Calculated properties

[DFT-HSE06] monoclinic Ba4SbBr5 [C2/m]: volume per atom = 41.1 Å^3/atom